First-principles data

AMSET without the carriers' screening of phonons (r2SCAN's bands fitted to HSE06's, with spin-orbit coupling) run on Te2Se (P2/c, #13), temperature: 300, bands: hse06, carriers: holes, doping: 19 finished: polar optical phonon scattering rate of holes in the pure crystal at 300 K = 16.4 per ps, p-type Seebeck coefficient S (10¹⁹ cm⁻³, 300 K, AMSET) = 364 uV/K
hybrid DFT (HSE06) run on TbVO4 (terbium orthovanadate) (I41/amd, #141) (remark: 4f levels left out) finished: theoretical VBM–CBM gap = 4.49 eV
Boltzmann equation in r2SCAN+U, with Hg's mass set to 112.4 run on HgFe2O4 (mercury ferrite) (Fd-3m, #227), temperature: 300, grain: 50, mass of: Hg, mass: 112.4 (remark: without scattering by spins) finished: r2SCAN+U Boltzmann-transport lattice thermal conductivity κ_lat at 300 K, averaged over x, y and z, with the mass of one element artificially changed = 4.06 W m-1 K-1, largest eigenvalue of the κl tensor at 300 K (Peierls–Boltzmann equation, r2SCAN+U, mass of one species rescaled) = 4.06 W m-1 K-1, smallest principal value of the lattice thermal conductivity tensor at 300 K from the Boltzmann transport equation with r²SCAN+U and a modified mass for one element = 4.06 W m-1 K-1, lattice thermal conductivity anisotropy ratio κ_max/κ_min at 300 K (BTE, r2SCAN+U, one element's mass changed) = 1.00, mean lattice thermal conductivity κl at 300 K with all elements monoisotopic and one assigned a different mass (Boltzmann transport, r2SCAN with a Hubbard U) = 4.07 W m-1 K-1, a-axis lattice thermal conductivity at 300 K (BTE, r2SCAN+U, atomic mass of one element modified) = 4.06 W m-1 K-1
HSE06, of the electrons alone, at long wavelengths run on Sb3O6B (P-1, #2) finished: birefringence Δn = 0.246, n = 1.714
DFT (r2SCAN) run on BeLa2O4 (P21/c, #14), temperature: 300 finished: largest principal value of the r2SCAN BTE lattice thermal conductivity tensor at 300 K = 2.62 W m-1 K-1, average lattice thermal conductivity κL at 300 K without isotope scattering (Boltzmann transport equation, r2SCAN) = 2.18 W m-1 K-1, r2SCAN BTE 4ph share of heat-carrying phonon scattering at T = 300 K = 8.0 %, κ-weighted median phonon MFP (r2SCAN, BTE, 300 K) = 14.0 nm, aa component of the lattice thermal conductivity tensor at 300 K (BTE with r2SCAN force constants) = 1.99 W m-1 K-1, phonon thermal conductivity along b at 300 K from r²SCAN Boltzmann transport calculations = 2.62 W m-1 K-1
DFT (r2SCAN) run on Pb2Te7O16 (C2, #5), (110) surface finished: E_surf = 0.20 J m⁻²
Boltzmann equation in PET-MAD, on a structure that the potential relaxed and DFT didn't run on MgScIrS4 (Imma), temperature: 300 finished: direction-averaged lattice thermal conductivity at 300 K from the phonon BTE with a machine-learning interatomic potential = 4.32 W m-1 K-1, κph at 300 K along the most thermally conductive direction, from the BTE using a machine learning potential (MLP) = 5.83 W m-1 K-1, smallest eigenvalue of κ_lat (ML potential, phonon BTE, T = 300 K) = 3.10 W m-1 K-1, ratio of κL along the most conductive direction to that along the least conductive at 300 K (Boltzmann transport, ML interatomic potential) = 1.88, Tr(κL)/3 of the isotope-pure crystal at 300 K from the phonon Boltzmann equation with an ML interatomic potential = 4.34 W m-1 K-1, mode-averaged relative phonon linewidth ⟨Γ/ω⟩ (MLFF + BTE, 300 K) = 1.71 %
DFT (r2SCAN) run on RbTe2O6 (C2/m, #12) finished: enthalpy of formation = -1.30 eV per atom
DFT (r2SCAN) run on Zn2Si5O12 (P21, #4), (100) surface finished: ionisation energy = 6.66 eV
DFT (r2SCAN) run on Co2OsSi4 (I41/a) finished: bulk modulus K = 203 GPa
r2SCAN+DMFT at 600 K with no U on the anions run on VO (Pmmn), double counting: following, bands: r2scan, kelvin: 600, wavelength: 633 finished: PM-state gap in the DMFT optical-response calculation = 2.0 eV
r2SCAN+rVV10 run on Ru3Ti3AsP2 (Pnma, #62) finished: mean atomic volume = 14.0 A^3/atom
DFT (r2SCAN) run on Ti2PbSrO6 (Fm-3m, #225) finished: enthalpy of formation = -3.00 eV per atom
hybrid DFT (HSE06) run on Cu2CdSiS4 (Pc) finished: theoretical minimum direct band gap = 2.55 eV, theoretical density = 4.20 g/cm³, decomposition energy ΔEd (compound minus competing phases) = 10 meV atom⁻¹ [experiment: Cu2CdSiS4 (orthorhombic, Pmn21): band gap = 2.45 eV, density = 4.27 g/cm³ (X-ray density)]
r2SCAN+U run on CuAgO (Cmme, #67) finished: theoretical density = 6.85 g/cm³
Boltzmann equation in PET-MAD, on a structure that the potential relaxed and DFT didn't run on ScAl2TiO6 (R3), temperature: 300, grain: 20 finished: relative weight of the Wigner coherence term in κ_lat at 300 K (BTE with an ML interatomic potential) = 4.43 %, four-phonon scattering fraction for heat-carrying phonons at 300 K (BTE, MLIP) = 2.6 %, κ-weighted median phonon MFP (MLIP, BTE, 300 K) = 38.8 nm, κL along a at 300 K (MLIP, BTE) = 11.92 W m-1 K-1, bb component of the lattice thermal conductivity tensor at 300 K (BTE with MLIP force constants) = 11.92 W m-1 K-1, c-axis phonon thermal conductivity κph at T = 300 K (Boltzmann transport equation, MLFF) = 10.64 W m-1 K-1